Task: estimate the r2SCAN result for LaNiAg [Cmcm].
Answer: theoretical band gap 0.00 eV

Task: estimate the HSE06 result for Mg4Te3S [Pmm2].
Answer: theoretical min. direct gap 2.72 eV and theoretical energy gap including spin-orbit interaction 2.54 eV

Q: What does r2SCAN+rVV10 give for the (100) surface of MgZnS2 [P-4m2] (remark: from the mean of two faces 0.7 eV apart)?
A: The CBM depth below vacuum (semi-local functional) is 3.34 eV and the ionisation potential from a semi-local functional is 6.56 eV.

Task: estimate the r2SCAN result for MnPd2 [Pnma, #62].
Answer: orientationally averaged coefficient of linear thermal expansion αL at 300 K from fully quasiharmonic r²SCAN calculations 14.0 ×10⁻⁶ K⁻¹ and proportion of the positive part of the thermal expansion coefficient α at 300 K cancelled by phonons with Grüneisen parameter γ < 0, from the r2SCAN functional 0.00 %

Task: estimate the r2SCAN result for the (107) surface of Ta3W2 [I4/mmm].
Answer: E_surf 3.03 J/m2

Task: estimate the r2SCAN+U result for K2MoF5 [Pnma, #62].
Answer: shear modulus of elasticity 16 GPa and Young's modulus (Y) 41 GPa

Q: What does r2SCAN give for Mn11Pd21 [P4/mmm]?
A: The volume per atom is 14.8 A^3/atom.

Task: estimate the r2SCAN+rVV10 result for CaMgSb2 [Pnma, #62] (remark: another defect is cheaper).
Answer: minimum anti-site pair energy 2.11 eV

Q: What does r2SCAN give for a TaWB(010) slab [Cm, #8] (remark: on (010), with the saddle 0.81 eV below the gas)?
A: The activation barrier Ea for dissociative adsorption of H2O(g) calculated with the r2SCAN functional is 0.00 eV.

Task: estimate the r2SCAN result for Pb3ZrTi2O9 [Pmm2, #25].
Answer: heat of formation -2.60 eV/atom

Task: estimate the PBEsol result for Sc3SnC [Pm-3m, #221].
Answer: compression modulus 109 GPa

Q: What does derived from a search for surface states (r2SCAN) give for Cu2ZnSiTe2S2 [C2, #5] (remark: a learned potential puts a cut that couldn't be used 0.09 J/m² lower)?
A: The fraction of the bulk semilocal band gap retained at the surface is 40 %.